TiAl(101) on Ta2C(0001) (anti-CdI2 structure) by r²SCAN+rVV10 => work of separation W_sep 4.52 J/m2, work of adhesion (capped at twice the metal surface energy) 4.09 J/m2, Young's contact angle 0 °, interfacial distance 2.39 Å
Pb (001)–Al₂O₃ (100) (β-gallia type) interface by r²SCAN+rVV10 with HSE06 band edges => n-type Schottky barrier height 2.55 eV